DFT results

Compound  Space group  Theory  Result
RbLiTlSe2  C2/m  HSE06  theoretical band gap with spin-orbit coupling 0.00 eV
yttrium dicarbide  C2/m, #12  r2SCAN  mean Bader basin volume (Y) 14.1 Å³; mean Bader basin volume (C) 12.7 Å³